Computed values

r2SCAN predicts that a neutral vacant fluorine site in YOF (P21/c, no. 14) (F-rich conditions) has a defect formation enthalpy ΔH_f of 6.9 eV.

r2SCAN gives a (011)-oriented K2Be(SeO4)2·2H2O surface (P21/c, no. 14) (top layer OH, then O) a calculated surface band gap of 4.06 eV.

r²SCAN+rVV10 with HSE06 band edges gives a magnesium self-interstitial in magnesium mercury selenide Mg3HgSe4 (P-43m, no. 215) (Δμ at the growth limit of lowest defect ΔH_f) (remark: further charges may be stable) a formation energy for E_F in the middle of the band gap of 1.21 eV.

r2SCAN gives a (001)-oriented surface of titanium nickel antimonide Ti3Ni4Sb4 (I-42m, no. 121) (top layer 2 Ni, then Sb, from the bulk band edges) a VBM depth below vacuum of 4.4 eV.

r²SCAN+rVV10 gives a (101)-oriented BiPS4 surface (Ibca, no. 73) (top layer BiS4, then S, from the bulk band edges) an E_vac − E_CBM of 4.4 eV.

r²SCAN with HSE06 band edges gives a vacant fluorine site in scheelite-type ZnCaF4 (Δμ at the growth limit of lowest defect ΔH_f) a formation energy for E_F in the middle of the band gap of -0.26 eV.

r²SCAN with HSE06 band edges predicts that a silicon substitutional on aluminum in monoclinic Al2Y4O9 (4e (0.22, 0.18, 0.63), under optimal growth conditions for forming this defect) (remark: further charges may be stable) has a formation energy for E_F in the middle of the band gap of -1.45 eV.

r²SCAN+rVV10 predicts that a (001)-oriented Sn2Zn2Sb3P surface (C2, no. 5) (top layer a half layer of Sb, then Zn, from the bulk band edges) has an E_vac − E_CBM of 4.0 eV.

DD-RSH-CAM gives a vacant phosphorus site in strontium phosphide Sr3P4 (Fdd2, no. 43) (crystallographic site 16b, atomic coordinates (0.09, 0.17, 0.99)) (remark: further charges may be stable) a transition level ε(0/+) measured from the VBM of 1.55 eV and a transition level ε(0/+) measured down from the CBM of 0.05 eV.

r²SCAN with HSE06 band edges gives Li on Sr's site in SrCuScSe2S (Cmcm) a transition level ε(-/0) measured from the VBM of 0.02 eV and a transition level ε(-/0) measured down from the CBM of 1.59 eV.

r2SCAN gives a (10-11)-oriented surface of PdAuBi2 intermetallic (P-3m1, no. 164) (top layer a half layer of Pd, then Bi) an outward relaxation of surface Pd atoms relative to the slab center of -0.62 Å.

r2SCAN gives a (10-11)-oriented surface of PtAuIn2 intermetallic (P-3m1, no. 164) (top layer Pt, then In and, on the other side, top layer In, then Au) a surface energy γ̄ (mean of top and bottom surfaces) of 1.07 J/m² and a directionally averaged mean tensile surface stress f of 0.3 N/m.

r2SCAN gives a (211)-oriented PdCuOSe surface (P4/nmm, no. 129) (top layer a half layer of Cu, then PdO) an outward relaxation of surface Cu atoms relative to the slab center of -1.65 Å.

HSE06 gives Sn on Ga's site next to Ti on Ga's site in beta-Ga2O3 (C2/m) a transition level ε(+/2+) measured from the VBM of 3.13 eV and a transition level ε(+/2+) measured down from the CBM of 1.05 eV.

HSE06 predicts that an aluminum substitutional on zirconium next to a scandium substitutional on zirconium in m-ZrO2 (remark: the host may rearrange around Al_Zr–Sc_Zr(0)) has an E_bind (energy cost of separating the pair) for Al_Zr^{×} + Sc_Zr^{×} ⇌ (Al_Zr-Sc_Zr)^{×} of 1.13 eV.

r²SCAN+rVV10 predicts that a (101)-oriented surface of barium indium phosphide Ba3In2P4 (C2/c, no. 15) (top layer In, then P) has an outward relaxation of surface In atoms relative to the slab center of -0.72 Å.